crystal & system & theory & remark & dissociation energy at 0 K [eV] \\
\hline
the gas-phase dissociation AgCl(PMe3) → AgCl + PMe3 & - & CCSD(T)//ωB97X-D3(BJ) & not checked against measurements & 1.93 \\
homolysis of the NbCl4(thf)–Cl bond in gas-phase NbCl5(thf) & thf: tetrahydrofuran & r2SCAN-D4//ωB97X-D3(BJ) & not checked against measurements & 3.13 \\
gas-phase dissociation TaO(OH)(OtBu)2 → TaO(OH)(OtBu) + OtBu & - & PBE0-D3(BJ)//ωB97X-D3(BJ) & not checked against measurements & 5.03 \\
the gas-phase dissociation RuH(iPr-amd)(CO)2 → RuH(CO)2 + iPr-amd & iPr-amd: N,N'-diisopropylacetamidinato & B2GP-PLYP-D3(BJ)//ωB97X-D3(BJ) & not checked against measurements & 4.70 \\
gas-phase BCl2(NiPr2) fragmenting into BCl(NiPr2) and atomic chlorine & - & r2SCAN-D4//ωB97X-D3(BJ) & not checked against measurements & 4.88 \\
the gas-phase dissociation ScCl3(NCMe) → ScCl2(NCMe) + Cl & NCMe: acetonitrile & CCSD(T)//ωB97X-D3(BJ) & not checked against measurements & 5.16 \\
gas-phase dissociation PdCpH → PdH + Cp & - & ωB97M-V//ωB97X-D3(BJ) & not checked against measurements & 1.91 \\
the gas-phase dissociation BMe2(Me-amd) → BMe(Me-amd) + CH3 & Me-amd: N,N'-dimethylacetamidinato & r2SCAN-D4//ωB97X-D3(BJ) & not checked against measurements & 3.15 \\
gas-phase dissociation La(NEtMe)2(OH) → La(NEtMe)2 + OH & - & r2SCAN-D4//ωB97X-D3(BJ) & not checked against measurements & 5.09 \\
gas-phase dissociation Mg(SiMe3)Cl → MgCl + SiMe3 & - & CCSD(T)//ωB97X-D3(BJ) & not checked against measurements & 2.48 \\
the gas-phase dissociation AlCl3(PMe3) → AlCl3 + PMe3 & - & CCSD(T)//ωB97X-D3(BJ) & not checked against measurements & 1.54 \\
gas-phase dissociation Ge(NHMe)(NEtMe) → Ge(NEtMe) + NHMe & - & CCSD(T)//ωB97X-D3(BJ) & not checked against measurements & 3.33 \\